Calculated properties

PBEsol on HSE06 geometries predicts that interstitial Co in diamond cubic Si in Fd-3m (charge 0, spin 1/2, about D3d symmetry) (remark: not HSE06's ground state; another electronic state than HSE06's; not a gapped ground state in this method) has a total spin-up minus spin-down population of the Co atoms of 0.41 electrons and a total spin-up minus spin-down population of the Si atoms of 0.59 electrons.